reaction RuCp2* + H* → Ru(Cp)* + CpH* on Ru(10-15) by harmonic transition-state theory on optB88-vdW//rev-vdW-DF2 (remark: the same calculation in rev-vdW-DF2 missed its lab check on barriers; an adsorbate's ring lies on the surface, and has nearly left its metal; only an estimate, as no saddle converged) -> log10 of the backward rate constant in site⁻¹ s⁻¹ at 300 °C and unit coverages -8.2
RhCl(CO)₂* + AlH₃* → AlH₃Cl* + Rh(CO)₂* on Rh(111) by harmonic transition-state theory on rev-vdW-DF2 (remark: this method missed its lab check on barriers; a ligand is bound by another atom than usual) -> log10 of the backward rate constant in site⁻¹ s⁻¹ at 300 °C and unit coverages 0.0
reaction SiH2I2* → SiHI2* + H* on Si-terminated MnP-type RhSi(011) (axes b < a < c) precovered with 4.4 CH2CHCH2 per nm², surface cell area 1.58 nm² by harmonic transition-state theory on rev-vdW-DF2 (remark: this method missed its lab check on clean surfaces' barriers; the layer rearranges into a higher form than its reference, and a lower one may exist; the barrier may be too low, as DFT didn't follow the whole path) -> log10 of the backward rate constant in site⁻¹ s⁻¹ at 300 °C and unit coverages -2.3
the reaction SiH3CH3* → CH3* + SiH3* on Si-terminated TaSi2(10-12) precovered with 6.5 I per nm², 1.53 nm² cell by harmonic transition-state theory on r²SCAN+rVV10//rev-vdW-DF2 (remark: the same calculation in rev-vdW-DF2 missed its lab check on clean surfaces' barriers; the surface itself rearranges; the layer rearranges into a higher form than its reference, and a lower one may exist; an adsorbed state may be short-lived; the barrier may be far too high, as the path may not begin at the reactant's lowest pose; the search may have missed a lower arrangement of the layer; only an estimate, as no saddle converged) -> log10 of the backward rate constant in site⁻¹ s⁻¹ at 300 °C and unit coverages 8.2
elementary step HCHO* → CH₂* + O* on Ir(111) precovered with 1.9 cyclopentadienyl groups per nm², surface cell area 1.61 nm² by harmonic transition-state theory on rev-vdW-DF2 (remark: this method missed its lab check on clean surfaces' barriers; an adsorbed state may be short-lived; the layer has a lower arrangement that the search missed) -> log10 of the backward rate constant in site⁻¹ s⁻¹ at 300 °C and unit coverages 2.8
surface reaction NH₃* + F* → NH₂* + HF* on an Al/Cu-terminated θ-CuAl₂(101) slab by harmonic transition-state theory on rev-vdW-DF2 (remark: this method missed its lab check on barriers) -> log10 of the backward rate constant in site⁻¹ s⁻¹ at 300 °C and unit coverages 11.0
the reaction Al(EtCp)(CH3)* → Al(EtCp)* + CH3* on Al-terminated Ni2Al3(10-11) by harmonic transition-state theory on optB88-vdW//rev-vdW-DF2 (remark: the same calculation in rev-vdW-DF2 missed its lab check on barriers; the barrier may be too low, as DFT didn't follow the whole path) -> log10 of the backward rate constant in site⁻¹ s⁻¹ at 300 °C and unit coverages 5.7
the reaction Si3H8* + F* → SiH3SiH2SiH2* + HF* on Si-terminated hexagonal MoSi2(10-11) by harmonic transition-state theory on r²SCAN+rVV10//rev-vdW-DF2 (remark: the same calculation in rev-vdW-DF2 missed its lab check on barriers; a bond is so stretched that an adsorbate may be little more than its pieces; the surface itself rearranges) -> log10 of the backward rate constant in site⁻¹ s⁻¹ at 300 °C and unit coverages 0.7
the reaction RuF5* + AlH2* → RuF4* + AlH2F* on Al/Ru-terminated RuAl(110) by harmonic transition-state theory on r²SCAN+rVV10//rev-vdW-DF2 (remark: the same calculation in rev-vdW-DF2 missed its lab check on barriers; the energy of spin polarization is rev-vdW-DF2's; the saddle has no imaginary mode on a rigid slab; the slab's lower magnetic state isn't used) -> log10 of the backward rate constant in site⁻¹ s⁻¹ at 300 °C and unit coverages -10.4
decomposition of SiBrI₃* into SiI₃* and Br* over Si/Ti-terminated TiSi₂(131) in the C54 phase (lattice constants ordered a < b < c) by harmonic transition-state theory on rev-vdW-DF2 (remark: this method missed its lab check on barriers; it probably has a faster way to split; only an estimate, as no saddle converged; a reactant or product has no intact minimum) -> log10 of the backward rate constant in site⁻¹ s⁻¹ at 300 °C and unit coverages 0.3
surface reaction WOCl₄(ad) → WCl₄(ad) + O(ad) on the Si termination of tetragonal WSi₂(112) in the presence of preadsorbed Si (14.5 atoms per nm²), surface cell area 1.24 nm² by harmonic transition-state theory on optB88-vdW//rev-vdW-DF2 (remark: the same calculation in rev-vdW-DF2 missed its lab check on clean surfaces' barriers; the surface itself rearranges; an adsorbed state may be short-lived; the layer rearranges into a lower form than its reference; the barrier may be too high, as the path starts above the reactants' lowest state; the saddle has no imaginary mode on a rigid slab; the search may have missed a lower arrangement of the layer; further bonds break past the saddle) -> log10 of the backward rate constant in site⁻¹ s⁻¹ at 300 °C and unit coverages -4.5